Crystal, Space group, Method, Result
YTeO, #64, PBEsol, electronic density of states near the Fermi level (within about 0.4 eV) 0.214 states/eV per atom; shear modulus (VRH average) 20.33 GPa; E_Hill 56.67 GPa; Poisson's ratio (Voigt–Reuss–Hill average) 0.394; longitudinal wave velocity of the polycrystalline aggregate 4.261 km s⁻¹; polycrystalline shear wave velocity 1.784 km s⁻¹
IrCrO4, #65, r2SCAN, electronic density of states near the Fermi level (within about 0.4 eV) 0.319 states/eV per atom; spin polarization P close to the Fermi level 20.01 %; highest phonon frequency at q = 0 for the cell used in the calculation 734.9 1/cm; largest on-site spin moment 2.158 Bohr magnetons